Simulation summary

| crystal | space group | system | method | remark | electronic DOS in a window of about ±0.4 eV centered on the Fermi energy [states/eV per atom] |
|---|---|---|---|---|---|
| Al5LaRh | P4/mmm, tetragonal | neutral La_Rh center, supercell size: 28 atoms | HSE12s | doubtful: a label or description may not fit the structure that was computed | 0.377 |